Calculated properties

tetragonal BrClH₂Sr₂ [P4mm], at p = 4 GPa / GLLB-SC / calculated smallest direct gap: 6.419 eV
trigonal Al₂C₄Hf₃Nb₃ [P3m1] / SevenNet-l3i5 (machine-learned potential) / shear modulus (Hill average): 83.56 GPa / Young's modulus (Hill average): 216.2 GPa / elastic constant C11: 304.2 GPa / elastic constant C12: 122.2 GPa / elastic constant C13: 116.3 GPa / elastic constant C33: 258.4 GPa
orthorhombic FeSe [Cmme], under biaxial strain of +1.2% in the (001) plane / rev-vdW-DF2 / net moment: 0.00 μB/atom
Ge2SiN4 [Cc], -1% biaxial strain in the (001) plane / PBEsol / mean in-plane stress, positive in tension: -4.586 GPa